r2SCAN+rVV10 run on NaCd₂InTe₄ in No. 121 finished: distance to the next valence band = 0.05 eV
r2SCAN run on LaNi4Cu in P-6m2 finished: shear modulus = 59.4 GPa, Young's modulus = 156 GPa, Poisson ratio = 0.31, density = 8.51 g/cm³, hydrostatic bulk modulus = 140 GPa, universal anisotropy index = 0.14
r2SCAN+rVV10 run on Cs2Hg2SnI4 in I4/mmm finished: mean Bader basin volume (Cs) = 38.7 Å³, mean Bader basin volume (Hg) = 34.8 Å³, mean Bader basin volume (Sn) = 24.4 Å³, mean Bader basin volume (I) = 48.3 Å³
r2SCAN run on Ca₂AgIrO₆ in No. 1 finished: elastic constant (C44) = 35.9 GPa, elastic constant (C55) = 38.8 GPa, elastic constant (C66) = 48.5 GPa, elastic constant (C14) = 16.2 GPa, elastic constant (C15) = -9.0 GPa, elastic constant (C16) = 1.6 GPa
r2SCAN run on Sc₃CuSi₃ in No. 12 finished: interband ε2 (0.5 eV) = 75, interband ε2 (0.75 eV) = 49, interband ε2 (1 eV) = 23, interband ε2 (1.25 eV) = 18, interband ε2 (1.5 eV) = 14, interband ε2 (2 eV) = 18
r2SCAN run on Sr8Al in I4/mmm finished: states at the Fermi level = 0.80 per eV per atom
r2SCAN run on Y₂In₃Ga₃ in No. 47 finished: plasma frequency = 6.05 eV, rms Fermi velocity = 8.82 ×10⁵ m/s, resistivity times mean free path = 12.8 ×10⁻¹⁶ Ω m², lowest plasma frequency = 5.56 eV, highest plasma frequency = 6.56 eV, resistivity times mean free path along best axis = 11.0 ×10⁻¹⁶ Ω m²
r2SCAN+rVV10 run on Hg2SiF6 in P-1 finished: electron mass (at 4° from b) = 0.87 m_e, electron mass (at 16° from the normal to the bc plane) = 4.4 m_e, electron mass (at 15° from the normal to the ab plane) = 18 m_e